Task: estimate the r²SCAN+D3(BJ) result for SrMg2Hf2O7 (I4/mmm).
Answer: mean electronic dielectric constant ε_∞ 3.797, directionally averaged long-wavelength refractive index 1.949 and birefringence (n_e − n_o) -0.041

Q: What does DFT (PBEsol) give for HfCd (#129) (fixed HfAg cell)?
A: The average nearest-neighbor distance ⟨d_NN⟩ is 2.874 angstrom and the mean bond length between the Cd site and its 14 nearest neighbours is 3.080 angstrom.

Q: What does B3PW91 give for LaTaSe₄ (#36)?
A: The calculated E_g^dir is 0.968 eV.

Task: estimate the DFT (LDA) result for ordered Al₂As₀.₅Sb₀.₅Bi (#10) (remark: doubtful).
Answer: electronic density of states near the Fermi level (within about 0.2 eV) 0.479 states/eV per atom

Q: What does hybrid DFT (HSE06) give for ordered Mg₀.₅Cd₀.₅SnPAs (#1)?
A: The distance from Cd to its farthest first-shell neighbor is 2.671 angstrom.

Task: estimate the PET-OMat-S (machine-learned potential) result for Ca3PbSe4 (Pmmm).
Answer: cell volume per atom 27.6 Å3/atom

Q: What does r²SCAN+D4 give for ordered CsAl₀.₅Ga₀.₅F₄ (#139)?
A: The formation enthalpy is -3.35 eV atom⁻¹.

Task: estimate the GFN1-xTB (tight binding) result for Pb₃SnSeTe₃ (#123).
Answer: compression modulus 98 GPa

Q: What does PET-OMat-S (machine-learned potential) give for ordered Hg₀.₂Zn₀.₈Te (#160)?
A: The cell volume per atom is 31.0 Å3/atom.

Task: estimate the mBEEF result for aluminum nitride (AlN) (#216) (under biaxial strain of +1.5% in the (001) plane).
Answer: calculated band gap 3.96 eV
In experiments on unstrained AlN (zincblende, F-43m), the band gap is 5.4 eV (0 K).

Task: estimate the rVV10 result for ordered AlSCl₀.₅Br₀.₅ (#8) (under biaxial strain of +1.2% in the (010) plane).
Answer: strain energy 0.582 meV/atom and mean in-plane normal stress in the tension-positive convention 0.384 GPa

Q: What does HSEsol give for Rb₂HfCl₂I₄ (#12) (ε_[100] = -1%, uniaxial)?
A: The lowest optical phonon frequency at Γ (imaginary shown as negative) is 10.17 cm-1.

Q: What does hybrid DFT (HSE06) give for ordered Ga₁.₅Al₀.₅NP (#8) (ε_[010] = +1.5%, uniaxial)?
A: The calculated E_g^dir is 0.942 eV, the strain energy is 2.135 meV/atom and the axial stress under uniaxial loading (tensile positive) is 2.950 GPa.

Q: What does DFT (r2SCAN) give for PbHg₂MgTe₄ (#82) (remark: doubtful)?
A: The electron band mass is 0.34 mₑ.

Task: estimate the r²SCAN+D3(BJ)-ATM result for VNbMoP₃ (#146) (under biaxial strain of +1.6% in the (0001) plane).
Answer: electronic density of states near the Fermi level (within about 0.2 eV) 0.471 states/eV per atom, strain energy 6.206 meV/atom and mean in-plane normal stress in the tension-positive convention 4.395 GPa

Task: estimate the hybrid DFT (HSE06) result for IrRhZnSi (#216).
Answer: lowest optical phonon frequency at Γ (imaginary shown as negative) 167.0 cm-1

Q: What does DD-PBE0+SOC give for CaZnOTe (P63mc)?
A: The calculated E_g^dir is 2.320 eV.

Task: estimate the DFT (PBEsol) result for SrRuTeO₆ (#149).
Answer: elastic stiffness constant C44 40.93 GPa, largest on-site spin moment 1.232 Bohr magnetons, polycrystalline Poisson's ratio ν (Hill average) 0.307, longitudinal sound velocity v_l (polycrystalline) 5.441 km/s, transverse acoustic velocity v_T in polycrystalline form 2.873 km/s and Debye temperature from elastic wave velocities 395.9 K

Task: estimate the MS2 result for HfTiHg (P4/nmm) (on the lattice of HfTiAg).
Answer: electronic density of states near the Fermi level (within about 0.2 eV) 0.959 states/eV per atom

Task: estimate the vdW-DF3-opt2 result for Ca2PN3 (Cmc21).
Answer: formation enthalpy -1.23 eV atom⁻¹

Q: What does DFT (PBEsol) give for CdAgBi (#186)?
A: The lowest optical phonon frequency at Γ (imaginary shown as negative) is 36.32 cm-1.

Q: What does DFT (r2SCAN) give for Mg2Zn2SnGeO8 (C2/m)?
A: The cell volume per atom is 10.9 Å3/atom.

Task: estimate the hybrid DFT (HSE06) result for LaScRu (#129).
Answer: electronic density of states near the Fermi level (within about 0.2 eV) 0.560 states/eV per atom

Q: What does MACE-MPA-0+D3(BJ) (machine-learned potential) give for 27R-silicon carbide ((0001) plane strained biaxially by +1.6%, remaining dimensions unchanged)?
A: The strain energy is 9.651 meV/atom and the mean in-plane normal stress in the tension-positive convention is 9.093 GPa.